compound & space group & case & method & result \\
\hline
Sr2OI2 & Ibam & - & r2SCAN+rVV10 & convex hull distance ΔE$_{hull}$ 0.0 meV/atom; atomisation energy per atom 4.35 eV/atom; density 4.73 g/cm3; energy of formation including the spin-orbit interaction -2.415 eV/atom \\
SrGaNbO5 & C2/c & electrons & r2SCAN with spin–orbit coupling & thermopower at 600 K for a doping level of 1e+18 cm⁻³ -677 μV K⁻¹; thermopower at 600 K for a doping level of 1e+19 cm⁻³ -480 μV K⁻¹; thermopower at 600 K for a doping level of 1e+20 cm⁻³ -294 μV K⁻¹; thermopower at 600 K for a doping level of 1e+21 cm⁻³ -151 μV K⁻¹ \\